Crystal & Space group & Theory & Result \\
\hline
calcium palladium phosphide (CaPd4P3) & P4/mmm & DFT-r2SCAN & elastic constant C11 197 GPa; elastic constant C12 87.6 GPa; elastic constant C13 111 GPa; elastic constant C33 219 GPa; elastic constant C44 48.1 GPa; elastic constant C66 36.4 GPa \\
C2 F6 Na2 O4 Sb2 & C2/c & r2SCAN shifted to the HSE06 gap & refractive index in the long-wavelength limit 1.64; high-frequency relative permittivity 2.70; n(589 nm) 1.67; static electronic birefringence 0.187; Δn(589 nm) 0.203; Abbe coefficient 36 \\